Calculated properties

Compound	Space group	Method	Remark	Electronic part of the thermal conductivity (WF law, r2SCAN, 300 K) [W m⁻¹ K⁻¹]	κL,max/κL,min (r2SCAN+vdW, 300 K)	Lattice thermal conductivity along the least conductive direction at room temperature (dispersion-corrected r2SCAN) [W m⁻¹ K⁻¹]	Directionally averaged lattice thermal conductivity κL at room temperature from the r2SCAN phonon BTE [W m⁻¹ K⁻¹]
Sc2SiTe	R-3m	Boltzmann equation in r²SCAN+rVV10	without scattering by electrons; metallic, and in good metals electrons carry most of the heat; the lattice part leaves out scattering by electrons, so may be too high	34.00	1.01	10.29	10.34